Relaxed structures from a DFT study of Ni(cyclo[C(CHCH3)CHCHCHCH])(EtCp) adsorbed on Al-terminated NiAl(100)

They can include metastable forms and reference structures, such as a clean host or a free molecule. Learned potentials proposed many of the starting structures, and made any amorphous part.

A slab (Al72C14H17Ni55), relaxed in rev-vdW-DF2 with the first 72 atoms held:
158
Lattice="12.2214 0 0 0 12.2214 0 0 0 27.5" pbc="T T F"
Al 2.037 0 6
Al 6.111 0 6
Al 10.184 0 6
Al 0 2.037 6
Al 4.074 2.037 6
Al 8.148 2.037 6
Al 2.037 4.074 6
Al 6.111 4.074 6
Al 10.184 4.074 6
Al 0 6.111 6
Al 4.074 6.111 6
Al 8.148 6.111 6
Al 2.037 8.148 6
Al 6.111 8.148 6
Al 10.184 8.148 6
Al 0 10.184 6
Al 4.074 10.184 6
Al 8.148 10.184 6
Ni 0 0 7.44
Ni 4.074 0 7.44
Ni 8.148 0 7.44
Ni 2.037 2.037 7.44
Ni 6.111 2.037 7.44
Ni 10.184 2.037 7.44
Ni 0 4.074 7.44
Ni 4.074 4.074 7.44
Ni 8.148 4.074 7.44
Ni 2.037 6.111 7.44
Ni 6.111 6.111 7.44
Ni 10.184 6.111 7.44
Ni 0 8.148 7.44
Ni 4.074 8.148 7.44
Ni 8.148 8.148 7.44
Ni 2.037 10.184 7.44
Ni 6.111 10.184 7.44
Ni 10.184 10.184 7.44
Al 2.037 0 8.881
Al 6.111 0 8.881
Al 10.184 0 8.881
Al 0 2.037 8.881
Al 4.074 2.037 8.881
Al 8.148 2.037 8.881
Al 2.037 4.074 8.881
Al 6.111 4.074 8.881
Al 10.184 4.074 8.881
Al 0 6.111 8.881
Al 4.074 6.111 8.881
Al 8.148 6.111 8.881
Al 2.037 8.148 8.881
Al 6.111 8.148 8.881
Al 10.184 8.148 8.881
Al 0 10.184 8.881
Al 4.074 10.184 8.881
Al 8.148 10.184 8.881
Ni 0 0 10.321
Ni 4.074 0 10.321
Ni 8.148 0 10.321
Ni 2.037 2.037 10.321
Ni 6.111 2.037 10.321
Ni 10.184 2.037 10.321
Ni 0 4.074 10.321
Ni 4.074 4.074 10.321
Ni 8.148 4.074 10.321
Ni 2.037 6.111 10.321
Ni 6.111 6.111 10.321
Ni 10.184 6.111 10.321
Ni 0 8.148 10.321
Ni 4.074 8.148 10.321
Ni 8.148 8.148 10.321
Ni 2.037 10.184 10.321
Ni 6.111 10.184 10.321
Ni 10.184 10.184 10.321
Al 4.076 10.205 11.743
Al 2.034 0.007 11.779
Al 10.178 0.013 11.78
Al 8.159 2.022 11.765
Al 12.21 2.029 11.772
Al 4.061 2.059 11.783
Al 2.036 4.08 11.775
Al 6.102 4.075 11.776
Al 10.168 4.069 11.758
Al 0.015 6.115 11.753
Al 4.072 6.096 11.776
Al 8.15 6.102 11.767
Al 2.03 8.146 11.753
Al 6.135 8.129 11.761
Al 10.19 8.153 11.758
Al 8.156 10.193 11.766
Al 12.215 10.188 11.752
Al 6.12 12.206 11.775
Ni 4.09 8.146 13.139
Ni 4.082 0.073 13.22
Ni 6.124 2.03 13.179
Ni 8.121 4.018 13.209
Ni 12.186 4.066 13.154
Ni 10.225 6.148 13.175
Ni 2.053 6.177 13.246
Ni 6.144 10.116 13.223
Ni 2.005 10.154 13.181
Ni 10.197 10.181 13.16
Ni 0.007 0.014 13.259
Ni 8.12 0.047 13.331
Ni 2.018 2.043 13.28
Ni 10.162 2.04 13.302
Ni 4.073 4.076 13.283
Ni 6.098 6.104 13.257
Ni 0.015 8.136 13.268
Ni 8.17 8.128 13.272
Al 4.081 10.137 14.495
Al 12.204 2.079 14.637
Al 1.981 4.113 14.581
Al 10.177 4.127 14.587
Al 0.01 6.076 14.596
Al 8.195 6.057 14.56
Al 10.201 8.16 14.633
Al 8.182 10.184 14.578
Al 12.191 10.182 14.586
Al 2.011 12.179 14.643
Al 6.069 12.194 14.643
Al 10.2 12.186 14.608
Al 4.056 2.064 14.728
Al 8.124 2.069 14.699
Al 6.113 4.104 14.683
Al 4.045 6.118 14.704
Al 6.127 8.103 14.676
Al 2.053 8.189 14.676
Ni 3.917 11.935 15.9
C 6.151 3.253 16.527
C 4.043 7.091 16.511
C 2.914 8.18 16.549
C 4.95 2.245 16.59
C 5.366 7.897 16.626
C 7.412 2.364 16.663
C 5.583 0.909 16.889
C 3.605 9.47 16.919
C 6.971 1.036 17.044
C 4.974 9.243 17.01
H 1.841 10.638 17.03
H 8.884 0.096 17.241
H 8.257 2.773 17.235
H 6.169 7.432 17.218
C 2.921 10.756 17.225
H 4.192 2.52 17.342
H 2.109 7.953 17.269
H 5.691 10.01 17.316
H 6.098 3.984 17.354
H 3.937 6.401 17.367
H 5.057 0.131 17.482
H 7.521 11.218 17.468
C 7.871 0.023 17.679
C 3.102 11.271 18.656
H 2.669 0.055 18.776
H 4.16 11.321 18.959
C 7.957 0.24 19.2
H 8.327 1.248 19.432
H 2.599 10.599 19.375
H 6.97 0.124 19.671
H 8.643 11.731 19.65

A slab (Al72C14H17Ni55), relaxed in rev-vdW-DF2 with the first 72 atoms held:
158
Lattice="12.2214 0 0 0 12.2214 0 0 0 27.5" pbc="T T F"
Al 2.037 0 6
Al 6.111 0 6
Al 10.184 0 6
Al 0 2.037 6
Al 4.074 2.037 6
Al 8.148 2.037 6
Al 2.037 4.074 6
Al 6.111 4.074 6
Al 10.184 4.074 6
Al 0 6.111 6
Al 4.074 6.111 6
Al 8.148 6.111 6
Al 2.037 8.148 6
Al 6.111 8.148 6
Al 10.184 8.148 6
Al 0 10.184 6
Al 4.074 10.184 6
Al 8.148 10.184 6
Ni 0 0 7.44
Ni 4.074 0 7.44
Ni 8.148 0 7.44
Ni 2.037 2.037 7.44
Ni 6.111 2.037 7.44
Ni 10.184 2.037 7.44
Ni 0 4.074 7.44
Ni 4.074 4.074 7.44
Ni 8.148 4.074 7.44
Ni 2.037 6.111 7.44
Ni 6.111 6.111 7.44
Ni 10.184 6.111 7.44
Ni 0 8.148 7.44
Ni 4.074 8.148 7.44
Ni 8.148 8.148 7.44
Ni 2.037 10.184 7.44
Ni 6.111 10.184 7.44
Ni 10.184 10.184 7.44
Al 2.037 0 8.881
Al 6.111 0 8.881
Al 10.184 0 8.881
Al 0 2.037 8.881
Al 4.074 2.037 8.881
Al 8.148 2.037 8.881
Al 2.037 4.074 8.881
Al 6.111 4.074 8.881
Al 10.184 4.074 8.881
Al 0 6.111 8.881
Al 4.074 6.111 8.881
Al 8.148 6.111 8.881
Al 2.037 8.148 8.881
Al 6.111 8.148 8.881
Al 10.184 8.148 8.881
Al 0 10.184 8.881
Al 4.074 10.184 8.881
Al 8.148 10.184 8.881
Ni 0 0 10.321
Ni 4.074 0 10.321
Ni 8.148 0 10.321
Ni 2.037 2.037 10.321
Ni 6.111 2.037 10.321
Ni 10.184 2.037 10.321
Ni 0 4.074 10.321
Ni 4.074 4.074 10.321
Ni 8.148 4.074 10.321
Ni 2.037 6.111 10.321
Ni 6.111 6.111 10.321
Ni 10.184 6.111 10.321
Ni 0 8.148 10.321
Ni 4.074 8.148 10.321
Ni 8.148 8.148 10.321
Ni 2.037 10.184 10.321
Ni 6.111 10.184 10.321
Ni 10.184 10.184 10.321
Al 6.12 0.008 11.771
Al 0.019 2.031 11.757
Al 8.138 2.036 11.786
Al 4.094 2.058 11.77
Al 2.036 4.08 11.776
Al 6.122 4.066 11.779
Al 10.175 4.076 11.758
Al 4.064 6.129 11.763
Al 8.151 6.088 11.753
Al 12.217 6.107 11.751
Al 10.18 8.14 11.758
Al 2.046 8.158 11.766
Al 6.102 8.16 11.756
Al 0.001 10.185 11.767
Al 4.066 10.178 11.761
Al 8.143 10.181 11.768
Al 2.029 12.219 11.778
Al 10.18 12.199 11.776
Ni 6.103 6.139 13.145
Ni 12.21 8.13 13.132
Ni 4.085 0.006 13.17
Ni 2.088 2.015 13.224
Ni 10.204 2.023 13.157
Ni 4.083 4.127 13.243
Ni 12.173 4.088 13.193
Ni 2.042 6.147 13.246
Ni 8.165 8.091 13.177
Ni 2.078 10.211 13.246
Ni 6.051 10.192 13.205
Ni 8.142 0.011 13.261
Ni 6.114 2.032 13.328
Ni 8.202 4.051 13.263
Ni 10.155 6.085 13.276
Ni 4.062 8.176 13.295
Ni 10.177 10.158 13.283
Ni 12.205 12.191 13.274
Al 8.094 10.127 14.547
Al 0.002 2.033 14.572
Al 4.075 2.068 14.642
Al 6.13 4.135 14.599
Al 1.994 4.163 14.594
Al 4.111 6.146 14.631
Al 8.097 6.094 14.608
Al 12.207 6.149 14.577
Al 6.148 8.148 14.591
Al 10.192 8.125 14.623
Al 1.978 8.168 14.615
Al 0.023 10.125 14.591
Al 8.166 2.048 14.712
Al 10.22 4.05 14.696
Al 4.079 10.19 14.705
Al 2.051 12.213 14.704
Al 6.112 12.187 14.655
Al 10.156 12.196 14.667
Ni 1.93 2.322 15.891
C 9.119 2.042 16.525
C 9.923 0.716 16.611
C 10.206 3.174 16.568
C 4.126 11.018 16.566
C 5.384 11.944 16.601
C 2.917 12.025 16.611
C 3.525 1.135 16.928
C 11.288 1.102 16.935
C 11.505 2.473 16.872
C 4.913 1.052 16.956
H 0.462 4.226 17.055
H 12.073 0.382 17.187
C 0.579 3.138 17.194
H 6.233 11.57 17.195
H 9.483 12.132 17.218
H 5.565 1.878 17.254
H 9.999 3.963 17.311
H 2.137 11.722 17.331
H 8.433 2.138 17.385
H 3.015 1.95 17.484
H 4.957 9.327 17.623
H 3.195 9.393 17.641
C 4.102 10.021 17.736
C 1.05 2.869 18.63
H 1.225 1.799 18.826
H 1.982 3.413 18.85
C 4.142 10.648 19.133
H 5.056 11.243 19.282
H 3.281 11.314 19.302
H 0.288 3.207 19.357
H 4.118 9.871 19.911

A slab (Al72C14H17Ni55), relaxed in rev-vdW-DF2 with the first 72 atoms held:
158
Lattice="12.2214 0 0 0 12.2214 0 0 0 27.5" pbc="T T F"
Al 2.037 0 6
Al 6.111 0 6
Al 10.184 0 6
Al 0 2.037 6
Al 4.074 2.037 6
Al 8.148 2.037 6
Al 2.037 4.074 6
Al 6.111 4.074 6
Al 10.184 4.074 6
Al 0 6.111 6
Al 4.074 6.111 6
Al 8.148 6.111 6
Al 2.037 8.148 6
Al 6.111 8.148 6
Al 10.184 8.148 6
Al 0 10.184 6
Al 4.074 10.184 6
Al 8.148 10.184 6
Ni 0 0 7.44
Ni 4.074 0 7.44
Ni 8.148 0 7.44
Ni 2.037 2.037 7.44
Ni 6.111 2.037 7.44
Ni 10.184 2.037 7.44
Ni 0 4.074 7.44
Ni 4.074 4.074 7.44
Ni 8.148 4.074 7.44
Ni 2.037 6.111 7.44
Ni 6.111 6.111 7.44
Ni 10.184 6.111 7.44
Ni 0 8.148 7.44
Ni 4.074 8.148 7.44
Ni 8.148 8.148 7.44
Ni 2.037 10.184 7.44
Ni 6.111 10.184 7.44
Ni 10.184 10.184 7.44
Al 2.037 0 8.881
Al 6.111 0 8.881
Al 10.184 0 8.881
Al 0 2.037 8.881
Al 4.074 2.037 8.881
Al 8.148 2.037 8.881
Al 2.037 4.074 8.881
Al 6.111 4.074 8.881
Al 10.184 4.074 8.881
Al 0 6.111 8.881
Al 4.074 6.111 8.881
Al 8.148 6.111 8.881
Al 2.037 8.148 8.881
Al 6.111 8.148 8.881
Al 10.184 8.148 8.881
Al 0 10.184 8.881
Al 4.074 10.184 8.881
Al 8.148 10.184 8.881
Ni 0 0 10.321
Ni 4.074 0 10.321
Ni 8.148 0 10.321
Ni 2.037 2.037 10.321
Ni 6.111 2.037 10.321
Ni 10.184 2.037 10.321
Ni 0 4.074 10.321
Ni 4.074 4.074 10.321
Ni 8.148 4.074 10.321
Ni 2.037 6.111 10.321
Ni 6.111 6.111 10.321
Ni 10.184 6.111 10.321
Ni 0 8.148 10.321
Ni 4.074 8.148 10.321
Ni 8.148 8.148 10.321
Ni 2.037 10.184 10.321
Ni 6.111 10.184 10.321
Ni 10.184 10.184 10.321
Al 8.127 2.039 11.743
Al 2.03 -0.001 11.775
Al 0.015 2.035 11.776
Al 4.051 2.024 11.783
Al 2.036 4.065 11.776
Al 6.126 4.084 11.775
Al 10.202 4.098 11.761
Al 0.008 6.113 11.766
Al 4.089 6.123 11.765
Al 8.139 6.12 11.766
Al 2.042 8.131 11.758
Al 6.098 8.142 11.78
Al 10.179 8.153 11.758
Al 4.082 10.174 11.773
Al 8.144 10.178 11.752
Al 12.217 10.2 11.753
Al 6.104 12.219 11.779
Al 10.186 12.214 11.753
Ni 10.186 2.053 13.139
Ni 12.155 0.015 13.246
Ni 6.038 2.046 13.22
Ni 4.08 4.087 13.179
Ni 8.216 4.107 13.223
Ni 2.092 6.084 13.208
Ni 8.151 8.16 13.16
Ni 12.184 8.188 13.175
Ni 2.045 10.149 13.154
Ni 8.178 12.19 13.182
Ni 2.035 2.036 13.283
Ni 0.007 4.061 13.256
Ni 6.064 6.083 13.331
Ni 10.204 6.133 13.271
Ni 4.07 8.125 13.303
Ni 6.096 10.192 13.26
Ni 10.197 10.2 13.269
Ni 4.068 12.203 13.28
Al 8.194 2.044 14.496
Al 6.138 4.033 14.644
Al 8.149 6.145 14.579
Al 0.053 6.158 14.56
Al 1.983 8.14 14.587
Al 6.146 8.163 14.608
Al 10.172 8.164 14.633
Al 0.035 10.194 14.597
Al 4.032 10.167 14.637
Al 8.15 10.154 14.586
Al 1.998 12.166 14.581
Al 6.153 12.197 14.643
Al 10.143 0.016 14.676
Al 4.046 2.019 14.728
Al 12.214 2.008 14.704
Al 2.006 4.076 14.682
Al 10.23 4.09 14.676
Al 4.041 6.086 14.698
Ni 6.396 1.881 15.9
C 10.153 0.878 16.549
C 11.242 2.006 16.51
C 2.855 4.113 16.526
C 3.864 2.914 16.591
C 10.438 3.329 16.625
C 3.742 5.376 16.663
C 8.864 1.569 16.919
C 5.199 3.548 16.891
C 9.091 2.938 17.009
C 5.07 4.937 17.047
H 7.694 12.028 17.032
C 7.577 0.887 17.225
H 10.902 4.133 17.217
H 3.331 6.221 17.232
H 6.022 6.845 17.229
H 10.379 0.073 17.27
H 3.589 2.156 17.342
H 8.324 3.657 17.312
H 11.933 1.901 17.366
H 2.123 4.059 17.352
H 5.978 3.024 17.484
H 7.106 5.477 17.495
C 6.08 5.838 17.683
C 7.062 1.071 18.657
H 6.057 0.64 18.778
H 7.016 2.129 18.959
C 5.838 5.951 19.198
H 7.734 0.567 19.377
H 4.83 6.336 19.408
H 5.935 4.971 19.687
H 6.569 6.637 19.65

A slab (Al72C14H17Ni55), relaxed in rev-vdW-DF2 with the first 72 atoms held:
158
Lattice="12.2214 0 0 0 12.2214 0 0 0 27.5" pbc="T T F"
Al 2.037 0 6
Al 6.111 0 6
Al 10.184 0 6
Al 0 2.037 6
Al 4.074 2.037 6
Al 8.148 2.037 6
Al 2.037 4.074 6
Al 6.111 4.074 6
Al 10.184 4.074 6
Al 0 6.111 6
Al 4.074 6.111 6
Al 8.148 6.111 6
Al 2.037 8.148 6
Al 6.111 8.148 6
Al 10.184 8.148 6
Al 0 10.184 6
Al 4.074 10.184 6
Al 8.148 10.184 6
Ni 0 0 7.44
Ni 4.074 0 7.44
Ni 8.148 0 7.44
Ni 2.037 2.037 7.44
Ni 6.111 2.037 7.44
Ni 10.184 2.037 7.44
Ni 0 4.074 7.44
Ni 4.074 4.074 7.44
Ni 8.148 4.074 7.44
Ni 2.037 6.111 7.44
Ni 6.111 6.111 7.44
Ni 10.184 6.111 7.44
Ni 0 8.148 7.44
Ni 4.074 8.148 7.44
Ni 8.148 8.148 7.44
Ni 2.037 10.184 7.44
Ni 6.111 10.184 7.44
Ni 10.184 10.184 7.44
Al 2.037 0 8.881
Al 6.111 0 8.881
Al 10.184 0 8.881
Al 0 2.037 8.881
Al 4.074 2.037 8.881
Al 8.148 2.037 8.881
Al 2.037 4.074 8.881
Al 6.111 4.074 8.881
Al 10.184 4.074 8.881
Al 0 6.111 8.881
Al 4.074 6.111 8.881
Al 8.148 6.111 8.881
Al 2.037 8.148 8.881
Al 6.111 8.148 8.881
Al 10.184 8.148 8.881
Al 0 10.184 8.881
Al 4.074 10.184 8.881
Al 8.148 10.184 8.881
Ni 0 0 10.321
Ni 4.074 0 10.321
Ni 8.148 0 10.321
Ni 2.037 2.037 10.321
Ni 6.111 2.037 10.321
Ni 10.184 2.037 10.321
Ni 0 4.074 10.321
Ni 4.074 4.074 10.321
Ni 8.148 4.074 10.321
Ni 2.037 6.111 10.321
Ni 6.111 6.111 10.321
Ni 10.184 6.111 10.321
Ni 0 8.148 10.321
Ni 4.074 8.148 10.321
Ni 8.148 8.148 10.321
Ni 2.037 10.184 10.321
Ni 6.111 10.184 10.321
Ni 10.184 10.184 10.321
Al 12.206 10.2 11.738
Al 6.093 0.005 11.774
Al 10.153 0.004 11.759
Al 4.072 2.013 11.775
Al 8.131 2.031 11.759
Al 0.011 2.078 11.752
Al 2.036 4.052 11.774
Al 6.121 4.075 11.772
Al 10.192 4.109 11.767
Al 0.006 6.089 11.763
Al 4.096 6.109 11.78
Al 8.157 6.116 11.793
Al 2.064 8.125 11.754
Al 6.13 8.134 11.793
Al 10.165 8.157 11.776
Al 4.072 10.182 11.777
Al 8.14 10.181 11.765
Al 2.049 12.218 11.781
Ni 12.189 0.08 13.131
Ni 10.187 2.09 13.139
Ni 4.102 4.035 13.148
Ni 0.003 8.14 13.124
Ni 8.138 4.045 13.192
Ni 2.027 6.086 13.217
Ni 2.017 10.129 13.165
Ni 6.082 10.189 13.236
Ni 8.086 0.012 13.255
Ni 2.012 1.989 13.29
Ni 6.117 2.01 13.304
Ni 0.01 4.08 13.319
Ni 6.15 6.131 13.348
Ni 10.251 6.17 13.258
Ni 4.128 8.143 13.301
Ni 8.168 8.135 13.335
Ni 10.166 10.195 13.284
Ni 4.08 12.218 13.31
Al 12.177 10.262 14.498
Al 10.18 0.083 14.576
Al 4.056 2.05 14.619
Al 8.193 2.049 14.621
Al 12.172 2.033 14.64
Al 2.101 4.057 14.611
Al 6.112 4.054 14.633
Al 10.156 4.092 14.61
Al 4.063 6.038 14.6
Al 8.222 6.066 14.631
Al 2.035 8.047 14.592
Al 8.162 10.206 14.567
Al 1.958 12.165 14.64
Al 0.032 6.099 14.675
Al 6.11 8.203 14.707
Al 10.284 8.178 14.712
Al 3.974 10.194 14.663
Al 6.088 12.181 14.692
Ni 1.823 10.009 15.808
C 0.146 7.026 16.486
C 1.393 7.946 16.694
C 11.156 7.981 16.671
C 6.192 9.037 16.738
C 6.249 11.426 16.743
C 5.377 10.255 16.834
C 7.579 9.509 16.857
C 7.611 10.894 16.85
H 8.435 8.853 17.009
C 3.968 10.325 17.021
H 8.486 11.524 17.001
H 3.706 0.272 17.122
H 2.256 7.448 17.16
H 10.313 7.515 17.211
H 5.995 0.108 17.31
H 0.159 6.272 17.299
H 5.882 8.157 17.318
H 10.151 10.618 17.338
C 0.867 9.132 17.407
C 11.694 9.164 17.358
H 3.567 9.384 17.421
C 3.482 11.593 17.717
H 2.398 11.599 17.886
C 10.886 10.209 18.051
H 1.41 9.712 18.162
H 11.539 11.054 18.326
H 3.988 11.709 18.695
H 9.505 8.838 19.073
C 10.165 9.686 19.303
H 9.549 10.478 19.753
H 10.893 9.348 20.055

A slab (Al72C14H17Ni55), relaxed in rev-vdW-DF2 with the first 72 atoms held:
158
Lattice="12.2214 0 0 0 12.2214 0 0 0 27.5" pbc="T T F"
Al 2.037 0 6
Al 6.111 0 6
Al 10.184 0 6
Al 0 2.037 6
Al 4.074 2.037 6
Al 8.148 2.037 6
Al 2.037 4.074 6
Al 6.111 4.074 6
Al 10.184 4.074 6
Al 0 6.111 6
Al 4.074 6.111 6
Al 8.148 6.111 6
Al 2.037 8.148 6
Al 6.111 8.148 6
Al 10.184 8.148 6
Al 0 10.184 6
Al 4.074 10.184 6
Al 8.148 10.184 6
Ni 0 0 7.44
Ni 4.074 0 7.44
Ni 8.148 0 7.44
Ni 2.037 2.037 7.44
Ni 6.111 2.037 7.44
Ni 10.184 2.037 7.44
Ni 0 4.074 7.44
Ni 4.074 4.074 7.44
Ni 8.148 4.074 7.44
Ni 2.037 6.111 7.44
Ni 6.111 6.111 7.44
Ni 10.184 6.111 7.44
Ni 0 8.148 7.44
Ni 4.074 8.148 7.44
Ni 8.148 8.148 7.44
Ni 2.037 10.184 7.44
Ni 6.111 10.184 7.44
Ni 10.184 10.184 7.44
Al 2.037 0 8.881
Al 6.111 0 8.881
Al 10.184 0 8.881
Al 0 2.037 8.881
Al 4.074 2.037 8.881
Al 8.148 2.037 8.881
Al 2.037 4.074 8.881
Al 6.111 4.074 8.881
Al 10.184 4.074 8.881
Al 0 6.111 8.881
Al 4.074 6.111 8.881
Al 8.148 6.111 8.881
Al 2.037 8.148 8.881
Al 6.111 8.148 8.881
Al 10.184 8.148 8.881
Al 0 10.184 8.881
Al 4.074 10.184 8.881
Al 8.148 10.184 8.881
Ni 0 0 10.321
Ni 4.074 0 10.321
Ni 8.148 0 10.321
Ni 2.037 2.037 10.321
Ni 6.111 2.037 10.321
Ni 10.184 2.037 10.321
Ni 0 4.074 10.321
Ni 4.074 4.074 10.321
Ni 8.148 4.074 10.321
Ni 2.037 6.111 10.321
Ni 6.111 6.111 10.321
Ni 10.184 6.111 10.321
Ni 0 8.148 10.321
Ni 4.074 8.148 10.321
Ni 8.148 8.148 10.321
Ni 2.037 10.184 10.321
Ni 6.111 10.184 10.321
Ni 10.184 10.184 10.321
Al 4.095 6.115 11.748
Al 6.111 0.017 11.779
Al 10.156 0.006 11.755
Al 4.07 2.04 11.777
Al 8.132 2.05 11.791
Al 12.202 2.03 11.779
Al 2.029 4.051 11.759
Al 6.112 4.077 11.793
Al 10.168 4.07 11.78
Al 8.189 6.097 11.778
Al 12.215 6.106 11.765
Al 2.049 8.147 11.761
Al 10.21 8.13 11.759
Al 6.117 8.189 11.772
Al 0.01 10.157 11.757
Al 4.074 10.195 11.783
Al 8.128 10.212 11.768
Al 2.039 12.199 11.776
Ni 2.045 6.103 13.146
Ni 10.175 10.167 13.115
Ni 4.084 0.049 13.244
Ni 0.024 4.085 13.221
Ni 4.019 4.06 13.209
Ni 6.192 6.171 13.163
Ni 8.202 8.178 13.203
Ni 12.197 12.176 13.177
Ni 8.102 0.053 13.321
Ni 2.004 1.995 13.286
Ni 6.113 2.046 13.293
Ni 10.121 2 13.25
Ni 10.235 6.136 13.292
Ni 0.061 8.095 13.274
Ni 4.072 8.161 13.267
Ni 1.998 10.103 13.278
Ni 6.128 10.266 13.3
Ni 8.098 4.051 13.367
Al 10.219 4.063 14.547
Al 4.157 6.153 14.51
Al 12.158 1.998 14.617
Al 1.947 4.075 14.648
Al 6.045 4.124 14.648
Al 8.169 6.151 14.631
Al 6.162 8.191 14.597
Al 10.222 8.191 14.625
Al 4.055 10.206 14.587
Al 8.202 10.201 14.62
Al 12.164 10.153 14.609
Al 1.987 12.164 14.592
Al 10.195 12.15 14.583
Al 6.072 0.055 14.702
Al 4.029 2.054 14.672
Al 0.019 6.08 14.692
Al 2.074 8.078 14.7
Al 8.179 2.055 14.772
Ni 3.925 4.274 15.825
C 0.956 6.003 16.515
C 1.826 7.276 16.655
C 5.898 0.588 16.765
C 1.953 4.821 16.764
C 4.5 0.99 16.93
C 8.14 1.895 16.85
H 3.663 0.303 17.029
H 8.636 0.926 17.037
C 6.697 1.787 17.057
H 4.321 8.565 17.08
H 1.333 8.127 17.155
H 6.221 11.845 17.183
C 4.463 2.354 17.28
H 1.528 3.988 17.342
H 8.449 4.015 17.311
C 3.167 5.461 17.339
H 0.196 5.968 17.32
C 3.077 6.86 17.275
C 5.818 2.839 17.366
H 9.917 3.024 17.404
C 8.832 3.023 17.605
H 3.567 2.825 17.689
H 6.115 3.834 17.692
H 5.88 6.644 17.669
C 4.057 7.82 17.863
H 3.841 4.991 18.065
C 5.331 7.21 18.44
H 3.529 8.414 18.634
H 8.695 2.927 18.698
H 6.001 7.997 18.814
H 5.114 6.53 19.277
